[HSE06] baddeleyite (ZrO₂), vacancy-assisted diffusion of substitutional Cl on O sites, path: the lowest for long-range travel within one plane, charge +1 (remark: not checked against measurements): activation energy for migration = 2.60 eV
[optB86b-vdW on r2SCAN geometries] NiSi (space group Pnma), Li diffusing interstitially, lattice constants ordered as b < a < c (remark: not checked against measurements): migration barrier E_m (∥ [010]) = 1.30 eV, migration barrier within the (100) plane = 1.35 eV, E_m (3D) = 1.52 eV, solution energy at the highest saddle point, relative to bulk Li = 2.78 eV